DFT results

crystal & symmetry & functional & ratio of the second-largest to the largest principal plasma energy & solar-weighted absorptance of a planar surface [%] & visible light transmittance of a film 10 nm thick [%] & plasmonic figure of merit −ε′/ε″ at 633 nm & R(633 nm) [%] & reflectivity difference ΔR between polarisations at λ = 633 nm [points] \\
\hline
Pd₅Se & C2/m, monoclinic & DFT-r2SCAN & 0.98 & 36 & 23 & 0.38 & 63 & 4 \\
Nb4AlC3 & P63/mmc & DFT-r2SCAN & 1 & 45 & 15 & 0.00 & 59 & 11 \\